Simulation summary

DFT (r2SCAN) gives a (001)-oriented NbSmSi surface [#129] a WF of 2.33 eV.
r²SCAN+rVV10 predicts that a (10-1)-oriented Ni2GeSi surface [#11] (without spin polarization) has a WF of 5.05 eV.
DFT (r2SCAN) gives a (116)-oriented ZnPd7Sr2P3 surface [#119] a WF of 3.97 eV.
DFT (r2SCAN) predicts that a (011)-oriented Sn4Cu4Sm3 surface [#71] has a WF of 3.84 eV.